We ran rev-vdW-DF2 on the band of the antisymmetric Hf-Cl stretch of Cl bonded to Hf (one mode per cell) at the reacting site after the step Ga-O-H* + HfCl4 → Ga-O-HfCl3* + HCl (earlier: GaMe3 binds at O-H and loses Me as CH4, then H2O replaces the grafted group's Me with OH, releasing CH4 (twice)) on hydroxylated α-cristobalite SiO2(101) (single silanols, 4.9 OH/nm²) (1.6 nm² per periodic cell) (remark: such values missed their lab check in r2SCAN+rVV10; the product may have lower forms; less sure, as it couples to atoms that were held) and found that its harmonic wavenumber is 352 cm-1. When N incorporated on the O sublattice adjacent to P incorporated on the Si sublattice in zircon (ZrSiO4) (charge 0, Cs symmetry, local vibrational mode: the highest of 2, mainly a stretch of P-N) is calculated with HSE06 at r2SCAN's lattice (remark: its lab check passed, but had no case like this), the harmonic wavenumber is 1186 cm-1.